First-principles data

Cs2Na2NiPdSe4 (Pmm2) by r2SCAN (remark: doubtful) → hole conductivity effective mass (directional harmonic mean) 2.051 m_e
MgSnPSb (I212121), on the lattice of MgSnPAs by PBEsol → hole conductivity effective mass (directional harmonic mean) 0.194 m_e
NaCl (R3m) by r2SCAN → hole conductivity effective mass (directional harmonic mean) 2.262 m_e
CO2 (Pa-3) by HLE17 (remark: doubtful) → hole conductivity effective mass (directional harmonic mean) 6.976 m_e
Cs₂Li₄Ac₂BiSb₃ (Cm) by r²SCAN+D3(BJ)-ATM → hole conductivity effective mass (directional harmonic mean) 0.305 m_e
C20H16Br2 (P-1), at 1.5 GPa by r²SCAN+D3(BJ) (remark: doubtful) → hole conductivity effective mass (directional harmonic mean) 3.176 m_e
Ga₂Al₄P₃As₃ (Pm), ε_biax = -1.5% in the (001) plane, all other strains zero by r2SCAN → hole conductivity effective mass (directional harmonic mean) 0.272 m_e, strain energy per atom 6.500 meV per atom, average in-plane stress (tensile positive) -3.290 GPa
YSc2AlN4 (C2/m), -1% biaxial strain in the (010) plane by SCAN → hole conductivity effective mass (directional harmonic mean) 0.420 m_e
Fe₄As₃PSe₄ (P-1), P-1 chemical order, 50% hetero-pairs by PBEsol → hole conductivity effective mass (directional harmonic mean) 1.419 m_e, ΔE relative to the P1 ordered structure (50% unlike pairs) -1.632 meV per atom
Ba3ZnAs2O (P4/mmm) by MS-B86bl → hole conductivity effective mass (directional harmonic mean) 0.355 m_e
C₂I₄O₂Pt₂ (C2/c), P = 6 GPa by r²SCAN+rVV10 → hole conductivity effective mass (directional harmonic mean) 1.369 m_e
SrCdYTaO₆ (F-43m) by vdW-DF-cx → hole conductivity effective mass (directional harmonic mean) 0.616 m_e
Ca₅MgTe₅S (Cm), -1.5% (100) biaxial strain by PBEsol → hole conductivity effective mass (directional harmonic mean) 0.353 m_e, strain energy per atom 3.389 meV per atom, average in-plane stress (tensile positive) -1.208 GPa
Bi₃O₄At (P4/mmm) by PBEsol → hole conductivity effective mass (directional harmonic mean) 0.515 m_e, median ħω of optical transitions 4.646 eV
ordered LiIn₀.₅Ga₀.₅SeTe (Aem2) by PBEsol (remark: doubtful) → hole conductivity effective mass (directional harmonic mean) 0.839 m_e
ordered In₀.₄Ga₀.₂Al₀.₄N (I-4m2) by r²SCAN+rVV10 → hole conductivity effective mass (directional harmonic mean) 0.438 m_e